Computed values

* AgMgP (Pnma), +3% biaxial strain in the (001) plane: GGA-PBE a 7.052 Å, unit-cell edge length b 4.114 Å, c lattice constant 7.554 Å, density 4.944 g/cm^3, average nearest-neighbour interatomic distance 2.566 Å, minimum first-shell distance around P 2.542 Å
* Ti₂PbSrO₆ (P4/mmm), +1% biaxial strain in the (001) plane: r²SCAN a 3.965 Å, c lattice constant 7.804 Å, density 6.586 g/cm^3, average nearest-neighbour interatomic distance 2.127 Å, minimum first-shell distance around Pb 2.804 Å, longest Pb bond length in the first coordination shell 2.806 Å
* SnCu₂Ag (R3m): GGA-PBEsol a 4.431 Å, c lattice constant 21.81 Å, density 9.501 g/cm^3, average nearest-neighbour interatomic distance 2.615 Å
* HfZrN2 (R-3m), -1.5% biaxial strain in the (0001) plane: GGA-PBEsol a 3.144 Å, c lattice constant 15.95 Å, density 10.87 g/cm^3, average nearest-neighbour interatomic distance 2.233 Å, minimum first-shell distance around N 2.216 Å, longest N bond length in the first coordination shell 2.285 Å